Computed values

Q: What does PBEsol give for a (110) film of Ta (about 14 Å thick)?
A: The unit-cell parameter a is 3.281 Å, the length of lattice vector b is 4.640 Å, the average nearest-neighbor distance is 2.794 Å and the separation of the outermost nuclei along the surface normal is 11.43 Å.